Calculated properties

Within r2SCAN, the (11-20) surface of InBP2 (P3m1) (7.2 Å film) is found to have a mean distance to the nearest neighbour of 2.089 Å, a distance between the film's outermost nuclei of 6.343 Å and a shortest distance between two atoms of 1.901 Å. the alpha-Hf (11-20) surface (4.8 Å film) was studied in PBE, where its mean distance to the nearest neighbour equals 2.975 Å, its distance between the film's outermost nuclei equals 2.963 Å and its shortest distance between two atoms equals 2.963 Å. The (11-20) surface of In2AlP2As (P3m1) (4.2 Å film) was studied in PBE, where its mean distance to the nearest neighbour equals 2.438 Å, its distance between the film's outermost nuclei equals 2.966 Å and its shortest distance between two atoms equals 2.308 Å. the IrCoSi2 (001) surface (P2_1) (9.2 Å film) was studied in PBEsol, where its mean distance to the nearest neighbour equals 2.340 Å, its distance between the film's outermost nuclei equals 7.494 Å and its shortest distance between two atoms equals 2.281 Å. the Hf2TiN3 (10-10) surface (P-3m1) (10.8 Å film) was studied in PBEsol, where its mean distance to the nearest neighbour equals 2.100 Å, its distance between the film's outermost nuclei equals 9.696 Å and its shortest distance between two atoms equals 1.913 Å. Within PBE, the orthorhombic FeB4 (001) surface (4.5 Å film) (remark: doubtful) is found to have a mean distance to the nearest neighbour of 1.723 Å, a distance between the film's outermost nuclei of 2.816 Å and a shortest distance between two atoms of 1.654 Å. Within PBEsol, the NaPb (110) surface (P4/mmm) (9.5 Å film) is found to have a mean distance to the nearest neighbour of 3.266 Å, a distance between the film's outermost nuclei of 7.941 Å and a shortest distance between two atoms of 3.151 Å. Within PBE, the PbSn4Te5 (110) surface (I4/mmm) (12.9 Å film) is found to have a mean distance to the nearest neighbour of 3.024 Å, a distance between the film's outermost nuclei of 9.941 Å and a shortest distance between two atoms of 2.990 Å.